DFT results

Calculations on Zr4Co7Sn4 [I-42m, no. 121] with DFT-r2SCAN yield a bulk modulus of 145 GPa.

With DFT-PBEsol, we obtain for the (101) surface of MgZnAlO2(BO3) [Pbam] a surface energy of 1.24 J/m2.

Calculations on KPtIn [P21/c] with r2SCAN+rVV10 yield a volume of 28.0 Å³/atom.

Calculations on the (112) surface of Ti2CuZnGe2 [Pmn21] with DFT-r2SCAN yield a surface energy of 1.40 J/m2.

With DFT-r2SCAN, we obtain for Zr16Co4As17 [P-3m1] (remark: the magnetic order is undecided) a net magnetic moment of 0.00 μB/atom.

Calculations on Li2Zn3S4 [P-42m, no. 111] with DFT-r2SCAN yield a net magnetic moment of 0.00 μB/atom.

Calculations on a (0 0 1)-oriented ordered Mg0.8Cd0.2O surface [I4/m, no. 87] with the study of adsorption in HSE06+D4 (starting from r2SCAN's structures) yield an adsorption energy of H by HSE06+D4 of 0.75 eV.

With DFT-r2SCAN, we obtain for FeSi-type RuGe a density of 10.08 g/cm³, an energy above competing phases of 8 meV/atom and a cohesive energy of 5.34 eV/atom.